Calculated properties

SiO2(101) (α-cristobalite, OSiMe3: 2.4 nm⁻², OH: 2.4 nm⁻²), C atom (in C5H8O2; bonded to 3 H and C; one of 2 alike) of reacted acetylacetone (enol) (turned into C6H11O2 (with CH3 from the slab, on Si)), surface coverage 0.61 nm⁻² by r2SCAN ΔSCF on r2SCAN+rVV10 geometries (remark: its lab check passed, but had no case like this; one of several forms of this termination; other products may be lower) -> core-level C 1s binding energy (from the vacuum level of the adsorbate-free surface, calibrated to one measured line) 289.39 eV
Ru(0001), with a quarter layer of O in hcp hollows (2×2), C atom (in C6H14NSi; bonded to 3 H and C; one of 4 alike) of reacted SiH3(NiPr2) (split into C6H14NSi (on O and Ru) and 3 × H (on Ru)), coverage 0.99 per nm² by r2SCAN ΔSCF on r2SCAN+rVV10 geometries (remark: its lab check passed, but had no case like this; other products may be lower; the hole is probably overscreened in this small cell) -> core-level C 1s binding energy (from the Fermi level, calibrated to one measured line) 284.46 eV